Computed values

dicobalt silicide (space group P6̄2m, #189) | PBEsol+SOC | net magnetic moment 0.5 μB per atom
FeAl (space group Imma), +2% biaxial strain in the (001) plane | MS-PBEl (remark: doubtful: it relaxed to a cell whose proportions differ from the given one's by over 8%) | net magnetic moment 1.0 μB per atom